First-principles data

hexagonal B3Co3FeNi3(10-10) (P63mc) | PBEsol | surface energy: 2.68 J/m2
trigonal Fe8Hf2TaZr(10-13) (P3m1) | r²SCAN | surface energy: 2.59 J/m2